Calculated properties

compound; space group; system; method; remark; result
Ga3Pd5; Pbam; r2SCAN-optimized geometry with lattice parameters c < a < b; r2SCAN with spin–orbit coupling; -; G/A (ballistic) across (111) 0.445 ×10¹⁵ S/m²
bond scission of adsorbed CHOH that gives COH* and H* on platinum (111); -; -; harmonic transition-state theory on optB88-vdW//rev-vdW-DF2; the same calculation in rev-vdW-DF2 missed its lab check on barriers; "decadic logarithm of the forward rate coefficient in s⁻¹ at 200 °C 7.7; decadic logarithm of the forward rate coefficient in s⁻¹ at 300 °C 8.7; decadic logarithm of the forward rate coefficient in s⁻¹ at 400 °C 9.3; log10 of the backward rate constant in site⁻¹ s⁻¹ at 300 °C and unit coverages 2.8"
pašavaite (Pb2Pd3Te2); -; relaxed using the r2SCAN functional, a the shortest axis and b the longest; PBEsol + Boltzmann transport with a constant relaxation time; the same calculation in r2SCAN missed its lab check on Hall coefficients for a constant mean free path; "weak-field ordinary Hall coefficient at 295 K with the magnetic field along the a axis 1.68 ×10⁻¹⁰ m³/C; ordinary low-field Hall coefficient RH for B ∥ b at 295 K (negative for electrons) -3.43 ×10⁻¹⁰ m³/C; low-field ordinary Hall coefficient RH at 295 K for B ∥ c -7.79 ×10⁻¹⁰ m³/C; direction-averaged ordinary low-field Hall coefficient RH at 295 K (negative for electrons) -3.18 ×10⁻¹⁰ m³/C"
a-InGaZnO4 (cooling rate 3 K/ps); -; In atom (bonded to 6 O at 2.06 to 2.36 Å), undefected host, quenched structure no. 3; LAK on r2SCAN geometries; "such values missed their lab check, which had only other elements; a learned potential made the glass; the sign means little, as η is near 1"; ¹¹⁵In C_Q 160 MHz